Computed values

We ran DFT (PBEsol) on ordered Al0.5Ga0.5P0.5As0.5 in #115 (SL with (m, n) = (2, 2)) and found that its density is 3.912 g/cm³, its mean distance to the nearest neighbour is 2.394 Å, its lattice constant a is 3.936 Å, its lattice constant c is 11.11 Å, its mean distance from Al to its 4 nearest neighbours is 2.411 Å and its mean distance from Ga to its 4 nearest neighbours is 2.406 Å.
We ran DFT (PBE) on CoNiGeSi in P21/m (1 + 1 superlattice) and found that its density is 7.082 g/cm³, its mean distance to the nearest neighbour is 2.305 Å, its lattice constant a is 5.216 Å, its lattice constant b is 3.309 Å, its lattice constant c is 5.933 Å and its β of the conventional cell is 90.44 °.